Simulation summary

When the reaction C6H11O* + H2 → C6H12O + H* at a full inhibitor layer of 3-hexyne (bound by hexyne + H* → C6H11*; 2.7 per nm²) on amorphous MoO3 with 4.1 OH per nm² (a model of molybdenum's native oxide) (1.46 nm² cell) is calculated with optB88-vdW//r2SCAN+rVV10 (remark: r2SCAN+rVV10 missed its lab check on layers' densities and losses; one patch of a glass that a learned potential made), the activation energy E$_a$ referenced to the adsorbed state is 2.44 eV, the ΔE‡ relative to the separated reactants is 2.29 eV, the E(adsorbed products) − E(separated reactants) is 1.19 eV, the reaction energy from the separated reactants to the separated products is 2.01 eV and the gaseous product desorption energy is 0.82 eV.
When the reaction MoH2(C5H5)* + H2 → MoH3* + CpH on hydroxylated monoclinic ZrO2(-111), with 4.5 bridging OH per nm², carrying the product of O-H* + MoCp2H2 → O-MoH2(C5H5)* + CpH (in-plane cell area 1.33 nm²) is calculated with r2SCAN+rVV10 (remark: not checked against measurements; the saddle covers only part of the step), the activation energy E$_a$ referenced to the adsorbed state is 0.52 eV, the ΔE‡ relative to the separated reactants is 0.36 eV and the largest E$_a$ from a path minimum is 0.66 eV.
When the reaction C2H3O2* + H2O → AcOH + OH* at a full inhibitor layer of acetic acid (bound by AcOH → C2H3O2* + ½ H2; 7.2 per nm²) on bare Pt(111) (1.67 nm² cell) is calculated with rev-vdW-DF2//r2SCAN+rVV10 (remark: r2SCAN+rVV10 missed its lab check on layers' densities and losses; a higher saddle may lie on the way; includes a rearrangement of the surface), the activation energy E$_a$ referenced to the adsorbed state is 0.73 eV.
When the reaction [C2H3O2]* + MoO2(acac)2 → acac* + [C2H3O2]MoO2(acac)* (MoO2(acac)2 = bis(acetylacetonato)dioxomolybdenum) at a full inhibitor layer of acetic acid (bound by AcOH + OH* → C2H3O2* + H2O; 5.4 per nm²) on amorphous Al$_2$O$_3$ surface with an OH density of 7.2 nm⁻² (in-plane cell area 1.11 nm²) is calculated with rev-vdW-DF2//r2SCAN+rVV10 (remark: not checked against measurements; a higher saddle may lie on the way; crowded by its periodic images; from a constrained structure, not a true saddle; one patch of a glass that a learned potential made; the reference layer relaxed to a lower form; the slab has a lower form), the activation energy E$_a$ referenced to the adsorbed state is 2.93 eV.
When the reaction Mo(PhEt)2 → C16H19Mo* + H* (by C-H scission; Mo(PhEt)2 = bis(ethylbenzene)molybdenum) on native cobalt oxide, modelled as wurtzite CoO(0001) with 5.7 bridging OH/nm² (in-plane cell area 1.40 nm²) is calculated with HSE06-D3(BJ)//r2SCAN+rVV10 (remark: r2SCAN+rVV10 missed its lab check on barriers; a lower path may exist; a spin crossing wasn't calculated; a structure isn't fully relaxed), the activation energy E$_a$ referenced to the adsorbed state is 2.46 eV and the ΔE‡ relative to the separated reactants is 1.37 eV.
We ran optB88-vdW//r2SCAN+rVV10 on the reaction Ru(acac)2(CO)2 → Ru(acac)(CO)2* + acac* (Ru(acac)2(CO)2 = bis(acetylacetonato)dicarbonylruthenium) on bare TiN(100) (1.78 nm² cell) (remark: r2SCAN+rVV10 missed its lab check on barriers; from a constrained structure, not a true saddle; the adsorbed molecule has a nearly broken bond) and found that its activation energy E$_a$ referenced to the adsorbed state is 3.46 eV.
When the reaction Ge-H* + SiHCl3 → Ge-SiHCl2* + HCl on H/Ge(100)-(2×1) at one H per dimer atom (in-plane cell area 1.28 nm²) is calculated with r2SCAN+rVV10 (remark: this method missed its lab check on barriers), the activation energy E$_a$ referenced to the adsorbed state is 1.73 eV and the ΔE‡ relative to the separated reactants is 1.41 eV.
We ran rev-vdW-DF2//r2SCAN+rVV10 on the reaction Ru(dmbd)(CO)2* + H2 → RuH(CO)2(dmbd·H)* on noncrystalline HfO$_2$ having OH at an areal density of 6.7 per nm², plus the surface species produced by Ru(dmbd)(CO)$_3$ → Ru(dmbd)(CO)$_2$* + CO (in-plane cell area 1.19 nm²) (remark: not checked against measurements; one patch of a glass that a learned potential made; the precursor's own reaction is doubtful) and found that its activation energy E$_a$ referenced to the adsorbed state is 1.58 eV, its ΔE‡ relative to the separated reactants is 1.48 eV and its E(adsorbed products) − E(separated reactants) is -0.46 eV.
We ran HSE06-D3(BJ)//r2SCAN+rVV10 on the reaction Ru(acac)2(CO)2 → Ru(acac)2(CO)* + CO (Ru(acac)2(CO)2 = bis(acetylacetonato)dicarbonylruthenium) on amorphous TiO2 with 4.1 OH per nm² (1.46 nm² cell) (remark: r2SCAN+rVV10 missed its lab check on barriers; a lower, reacted state exists; one patch of a glass that a learned potential made) and found that its activation energy E$_a$ referenced to the adsorbed state is 1.40 eV.
We ran optB88-vdW//r2SCAN+rVV10 on the reaction O-H* + Si(nPr)(OMe)3 → O-Si(nPr)(OMe)2* + MeOH (Si(nPr)(OMe)3 = trimethoxy(propyl)silane) on beta-Si$_3$N$_4$ (0001) with 6.0 OH and 6.0 NH groups per nm² (in-plane cell area 1.50 nm²) (remark: r2SCAN+rVV10 missed its lab check on barriers; a lower path may exist; the slab has a lower form) and found that its activation energy E$_a$ referenced to the adsorbed state is 1.21 eV and its ΔE‡ relative to the separated reactants is -0.01 eV.
We ran optB88-vdW//r2SCAN+rVV10 on the reaction O-H* + Mn(EtCp)2 → O-Mn(EtCp)* + EtCpH (Mn(EtCp)2 = bis(ethylcyclopentadienyl)manganese) on amorphous SiO$_2$ surface with an OH density of 4.1 nm⁻² (in-plane cell area 1.45 nm²) (remark: r2SCAN+rVV10 missed its lab check on barriers; includes a change of spin, on which the methods differ by about 1 eV; one patch of a glass that a learned potential made; the slab has a lower form) and found that its activation energy E$_a$ referenced to the adsorbed state is 1.52 eV.
We ran optB88-vdW//r2SCAN+rVV10 on the reaction CoCp2 → C10H9Co* + H* (by C-H scission, and then H2O leaves to the gas, taking the surface's OH with it; CoCp2 = bis(cyclopentadienyl)cobalt) on amorphous RuO$_2$ film on Ru(0001) bearing 3.8 OH/nm² (model of the native oxide on Ru) (in-plane cell area 1.57 nm²) (remark: r2SCAN+rVV10 missed its lab check on barriers; crowded by its periodic images; its electronic state is in doubt; one patch of a glass that a learned potential made; the adsorbed molecule is an ion) and found that its activation energy E$_a$ referenced to the adsorbed state is 1.47 eV.
When the reaction C8H18O3P* → C8H18O2P* + O* at a full inhibitor layer of octylphosphonic acid (bound by OctPO3H2 → PC8H18O3* + ½ H2; 5.4 per nm²) on pristine W(110) (in-plane cell area 1.48 nm²) is calculated with RPBE//r2SCAN+rVV10 (remark: r2SCAN+rVV10 missed its lab check on layers' densities and losses; an unconfirmed saddle; the saddle covers only part of the step), the activation energy (E$_{act}$) is 1.59 eV.
When the reaction MoCl5 → MoCl4* + Cl* at a full inhibitor layer of aniline (bound by aniline + OH* → C6H6N* + H2O; 4.9 per nm²) on hydroxylated (0001) surface of wurtzite ZnO with 5.6 bridging OH groups per nm² (in-plane cell area 1.44 nm²) is calculated with optB88-vdW//r2SCAN+rVV10 (remark: not checked against measurements; a structure isn't fully relaxed; from a constrained structure, not a true saddle; the adsorbed precursor is ionized, so this holds only at about one per cell; the polar slab has an unscreened field), the activation energy E$_a$ referenced to the adsorbed state is 7.13 eV.
We ran optB88-vdW//r2SCAN+rVV10 on the reaction Ge-H* + Ru(EtCp)2 → Ge-Ru(EtCp)* + EtCpH (Ru(EtCp)2 = bis(ethylcyclopentadienyl)ruthenium) on Si$_{0.5}$Ge$_{0.5}$(100) with OH on each dimer's Si and H on its Ge, on alternate sides of the row (in-plane cell area 1.22 nm²) (remark: r2SCAN+rVV10 missed its lab check on barriers; a lower path may exist; crowded by its periodic images; one random arrangement of the alloy) and found that its activation energy E$_a$ referenced to the adsorbed state is 1.87 eV and its ΔE‡ relative to the separated reactants is 0.72 eV.
We ran rev-vdW-DF2//r2SCAN+rVV10 on the reaction MoOCl4 → MoCl4* + O* on pristine Ru(10-10) (in-plane cell area 0.92 nm²) (remark: r2SCAN+rVV10 missed its lab check on barriers; a bond of the adsorbed molecule is much longer than in the gas; a higher saddle may lie on the way; its electronic state is in doubt; r2SCAN+rVV10's magnetism here may be an artefact) and found that its activation energy E$_a$ referenced to the adsorbed state is 0.53 eV.
When the reaction O-H* + Ru(EtCp)(dmpd) → O-Ru(dmpd)* + EtCpH (Ru(EtCp)(dmpd) = (2,4-dimethylpentadienyl)(ethylcyclopentadienyl)ruthenium) on amorphous WO3 with 4.1 OH per nm² (a model of tungsten's native oxide) (1.46 nm² cell) is calculated with optB88-vdW//r2SCAN+rVV10 (remark: r2SCAN+rVV10 missed its lab check on barriers; one patch of a glass that a learned potential made), the activation energy E$_a$ referenced to the adsorbed state is 0.64 eV and the ΔE‡ relative to the separated reactants is -0.57 eV.
We ran ωB97M-V//r2SCAN+rVV10 on the reaction Ru(cymene)(chd·H)* + H2 → RuH(cymene)(chd·H)* + H* (with that H on an atom that held the fragment) on amorphous Ta$_2$O$_5$ with 4.7 OH/nm² after O-H* + Ru(cymene)(chd) → O-Ru(cymene)(chd·H)* (in-plane cell area 1.27 nm²) (remark: not checked against measurements; a lower path may exist; one patch of a glass that a learned potential made; the slab has a lower form) and found that its activation energy E$_a$ referenced to the adsorbed state is 0.99 eV and its ΔE‡ relative to the separated reactants is 0.83 eV.
We ran optB88-vdW//r2SCAN+rVV10 on the reaction Ru(tmm)(CO)3 → Ru(tmm)(CO)2* + CO (Ru(tmm)(CO)3 = tricarbonyl(trimethylenemethane)ruthenium) on hydroxylated hexagonal La2O3(0001), with 10.0 OH per nm² (1.20 nm² cell) (remark: r2SCAN+rVV10 missed its lab check on barriers; a lower path may exist; includes a rearrangement of the surface; other bonds change too; the slab has a lower form; the surface has many forms, and lower ones may exist) and found that its activation energy E$_a$ referenced to the adsorbed state is 1.45 eV.
We ran r2SCAN+rVV10 on the reaction C9H13O3Si* + H2 → SiPh(OMe)3 + H* at a full inhibitor layer of trimethoxy(phenyl)silane (bound by SiPh(OMe)3 → SiC9H13O3* + ½ H2; 1.3 per nm²) on pristine Mo(110) (in-plane cell area 1.54 nm²) (remark: this method missed its lab check on layers' densities and losses; a barrierless path may exist) and found that its activation energy E$_a$ referenced to the adsorbed state is 0.37 eV, its ΔE‡ relative to the separated reactants is -0.01 eV and its largest E$_a$ from a path minimum is 1.58 eV.
When the reaction Hf(OiPr)4 → C12H27HfO4* + H* (by C-H scission, on the surface's metal atoms; Hf(OiPr)4 = tetraisopropoxohafnium) on clean distorted cubic-phase TaN(100) (in-plane cell area 1.54 nm²) is calculated with RPBE//r2SCAN+rVV10 (remark: r2SCAN+rVV10 missed its lab check on barriers; a structure isn't fully relaxed; its electronic state is in doubt; the ideal slab's distortion is peculiar to this cell), the activation energy E$_a$ referenced to the adsorbed state is 1.37 eV and the ΔE‡ relative to the separated reactants is 0.80 eV.
When the reaction MoCl3(μ-O)* + H2 → MoHCl2(μ-O)* + HCl on Si(100)-(2×1), with one H on each dimer atom, carrying the product of MoOCl4 → MoOCl3* + Cl* (opening one of the surface's Si-Si bonds) (in-plane cell area 1.18 nm²) is calculated with r2SCAN+rVV10 (remark: not checked against measurements; a lower path may exist; the precursor's own reaction is doubtful), the activation energy E$_a$ referenced to the adsorbed state is 0.95 eV, the ΔE‡ relative to the separated reactants is 0.89 eV and the largest E$_a$ from a path minimum is 1.19 eV.
When the reaction Ru(EtCp)2 → C14H17Ru* + H* (by C-H scission; Ru(EtCp)2 = bis(ethylcyclopentadienyl)ruthenium) at a full inhibitor layer of butanethiol (bound by BuSH → C4H9S* + ½ H2; 5.9 per nm²), less one molecule per cell, on pristine Cu(100) (in-plane cell area 1.01 nm²) is calculated with rev-vdW-DF2//r2SCAN+rVV10 (remark: not checked against measurements; a higher saddle may lie on the way; crowded by its periodic images; the reference layer relaxed to a lower form), the activation energy E$_a$ referenced to the adsorbed state is 2.58 eV.